At the DFT-PBEsol level, Ba2Au (P-3m1) shows a resistivity times mean free path, ρλ (mean over directions) of 25.00 10⁻¹⁶ Ω m², a resistivity times mean free path, ρλ (in the basal plane) of 25.80 10⁻¹⁶ Ω m², a resistivity times mean free path, ρλ (along c) of 23.54 10⁻¹⁶ Ω m², a Poisson's ratio (Hill average) of 0.298, a longitudinal speed of sound in a polycrystal of 1.969 km/s and a transverse speed of sound in a polycrystal of 1.056 km/s.
At the DFT-HSE06 level, SrNiAuZn intermetallic (R3m) shows a lowest optical phonon at the zone centre (negative if imaginary) of 71.66 cm⁻¹.
At the r²SCAN+rVV10 level, La2Pb2SO3Cl2 (Pm) shows an electron effective mass of 0.79 electron masses.
At the MACE-MPA-0 (machine-learned potential) level, Li2TlAsBr6 (R-3) shows a formation energy of -1.1 eV per atom.
According to DFT-PBEsol, LaTi3 intermetallic (P-6m2) has a lowest optical phonon at the zone centre (negative if imaginary) of 33.88 cm⁻¹.
At the DFT-r2SCAN level, Cd2OTe (I-42d) (+3% biaxial strain in the (001) plane) shows a lattice constant a of 5.970 Å, a lattice constant c of 10.76 Å, a density of 6.379 g/cm³, a mean distance to the nearest neighbour of 2.382 Å, a shortest distance from O to its first shell of neighbours of 2.222 Å and a longest distance from O to its first shell of neighbours of 2.222 Å.
According to vdW-DF-cx, the copper antimonide Cu3Sb (I4/mmm) (on the lattice of Ni3Sb) has a density of states within about 0.2 eV of the Fermi level of 0.347 states/eV per atom and a mean Fermi velocity of 8.529 10⁵ m/s.
At the DFT-PBEsol level, Na2NiPd2Se4 (Fmmm) shows a formation energy of -0.6 eV per atom.